DFT results

When Ni replacing Al (NiAl) (site 1 of 2) in strontium dialuminate (space group No. 15) (1 in every 8 substituted) is calculated with PBEsol+DMFT, the long-time d-shell moment in the paramagnet (maximum over sites) is 2.685 Bohr magnetons and the highest instantaneous on-site magnetic moment of the d electrons is 2.732 Bohr magnetons. When the (010) surface of W-Mo compound WMo (space group No. 67) (6.7 Å thin film) is calculated with DFT (r2SCAN), the DOS within ~0.2 eV of EF is 0.848 states/eV per atom.